First-principles data

Sr3HfTiO7 (I4mm) / DFT (r2SCAN) / ΔH_f: -3.51 eV/atom
orthorhombic WO3 (#60) / hybrid DFT (HSE06) / calculated bandgap energy: 2.84 eV; vs measured: WO3 (phase not stated): band gap 2.8 eV (orthorhombic)